DFT results

Q: What does r2SCAN give for Ca₃Ge(SO₄)₂(OH)₆·3H₂O [P6₃/mmc, no. 194]?
A: The rms displacement along one axis at 0 K (Ca) is 0.050 Å, the rms displacement along one axis at 0 K (Ge) is 0.037 Å, the rms displacement along one axis at 0 K (H) is 0.140 Å, the rms displacement along one axis at 0 K (S) is 0.043 Å and the rms displacement along one axis at 0 K (O) is 0.065 Å.

Task: estimate the r2SCAN result for CdMgS₂ [R3̄m, no. 166].
Answer: rms displacement along one axis at 0 K (Mg) 0.060 Å, rms displacement along one axis at 0 K (Cd) 0.042 Å and rms displacement along one axis at 0 K (S) 0.053 Å

Task: estimate the r2SCAN result for AgLa₃S₇Sn [P6₃, no. 173].
Answer: rms displacement along one axis at 0 K (Ag) 0.046 Å, rms displacement along one axis at 0 K (La) 0.037 Å, rms displacement along one axis at 0 K (Sn) 0.038 Å and rms displacement along one axis at 0 K (S) 0.053 Å

Task: estimate the r²SCAN+U result for AlCoMnO₄ [P4₁22, no. 91].
Answer: rms displacement along one axis at 0 K (Co) 0.039 Å, rms displacement along one axis at 0 K (Mn) 0.037 Å, rms displacement along one axis at 0 K (Al) 0.043 Å and rms displacement along one axis at 0 K (O) 0.051 Å